{"compound": "BiF5Ge", "space_group": "C2/c, monoclinic", "method": "DFT (PBEsol)", "remark": "without LO-TO splitting", "highest phonon wavenumber at q = 0 (without LO–TO splitting) [cm^-1]": 493}
{"compound": "Fe4Ir", "space_group": "I4/m, tetragonal", "system": "uniaxially strained by +1% along [110]", "method": "DFT (PBEsol)", "remark": "without LO-TO splitting", "highest phonon wavenumber at q = 0 (without LO–TO splitting) [cm^-1]": 298}
{"compound": "STeV", "space_group": "P3m1, trigonal", "method": "r2SCAN+rVV10", "remark": "without LO-TO splitting", "highest phonon wavenumber at q = 0 (without LO–TO splitting) [cm^-1]": 325}
{"compound": "Cs3SeTaTe3", "space_group": "R3m, rhombohedral", "method": "PET-OMat-S (machine-learned potential)", "remark": "without LO-TO splitting", "highest phonon wavenumber at q = 0 (without LO–TO splitting) [cm^-1]": 274}
{"compound": "Ca2LaNbO6", "space_group": "R-3, rhombohedral", "method": "MACE-MPA-0+D3(BJ) (machine-learned potential)", "remark": "without LO-TO splitting", "highest phonon wavenumber at q = 0 (without LO–TO splitting) [cm^-1]": 724}
{"compound": "Sc2Se3", "space_group": "Pnma", "method": "rVV10", "remark": "without LO-TO splitting", "highest phonon wavenumber at q = 0 (without LO–TO splitting) [cm^-1]": 258}
{"compound": "Br2CaH4Se2", "space_group": "C2/m, monoclinic", "method": "HSE06 hybrid DFT", "remark": "without LO-TO splitting", "highest phonon wavenumber at q = 0 (without LO–TO splitting) [cm^-1]": 2406}
{"compound": "Ti3Te2", "space_group": "I4/mmm", "system": "on the lattice of Hf3Te2", "method": "optPBE-vdW", "remark": "without LO-TO splitting", "highest phonon wavenumber at q = 0 (without LO–TO splitting) [cm^-1]": 283}
{"compound": "C6HfNbSi4", "space_group": "Cm, monoclinic", "method": "DFT (PBEsol)", "remark": "without LO-TO splitting", "highest phonon wavenumber at q = 0 (without LO–TO splitting) [cm^-1]": 787}
{"compound": "Ta2NbPt", "space_group": "Fm-3m", "method": "DFT (PBEsol)", "remark": "without LO-TO splitting", "highest phonon wavenumber at q = 0 (without LO–TO splitting) [cm^-1]": 228}
{"compound": "NaOSY", "space_group": "R-3m, rhombohedral", "system": "in the unit cell of YAgOS", "method": "DFT (PBEsol)", "remark": "without LO-TO splitting", "highest phonon wavenumber at q = 0 (without LO–TO splitting) [cm^-1]": 527}
{"compound": "Ag7Ir", "space_group": "Fm-3m, cubic", "method": "HSE06 hybrid DFT", "remark": "without LO-TO splitting", "highest phonon wavenumber at q = 0 (without LO–TO splitting) [cm^-1]": 179}